Calculated properties

Crystal	Method	Shortest bond from adsorbate O to surface Rh [Å]	C-H bond length within the adsorbate [Å]	C-C bond length within the adsorbate [Å]	C-O bond length within the adsorbate [Å]
CH₃CH₂O on Rh(111)	rev-vdW-DF2	2.13	1.10	1.51	1.45